{"compound": "ordered Ga0.5Al0.5N", "space_group": "P2/m", "method": "PET-OMAD-S (machine-learned potential)", "formation energy [eV atom⁻¹]": -0.77}